Calculations on Sc2SiTe5 [#10] with r2SCAN+rVV10 yield a volume of 31.0 Å³/atom.